Q: What does HSE06 on r²SCAN geometries give for an H atom (neighbours Ga at 1.58 Å (which has 3 O), In at 2.35 Å (4 O); nearest O at 2.51 and 2.53 Å) at an O vacancy holding one H (charge +1; as H on metal; the missing O was bonded to 1 In, 2 Ga and 1 Zn; nearest metals Ga at 1.7 Å, In at 2.5 Å, Ga at 2.6 Å, Zn at 2.7 Å and Ga at 3.4 Å) in InGaZnO4 (amorphous, low density, 5.53 g/cm³) (remark: such values missed their lab check, which had only other elements; a learned potential made the glass)?
A: The ²H quadrupole coupling C_Q (eQV_zz/h) is 0.065 MHz and the EFG asymmetry parameter η is 0.29.